RPBE run on InAuSb2 in P3m1, no. 156 finished: calculated band gap = 0.00 eV
PET-OMat-S (machine-learned potential) run on In2YAl3N6 in Cm, no. 8, +1% biaxial strain in the (001) plane finished: energy relative to the unstrained cell = 2.117 meV/atom, mean in-plane stress, positive in tension = 2.479 GPa